HSE06 hybrid DFT predicts that the complex formed by N replacing O and In replacing Zn in ZnO (charge +1, spin 1/2, about C1 symmetry, nucleus: Zn with 3 O at 1.95 to 1.99 Å and 1 N at 1.99 Å, 1.99 Å from the atom with the most spin) (remark: the isotropic part lacks core polarization) has a ⁶⁷Zn isotropic hyperfine interaction A_iso of -14.1 MHz and a b(⁶⁷Zn) (hyperfine convention A∥ = a + 2b) of 3.73 MHz.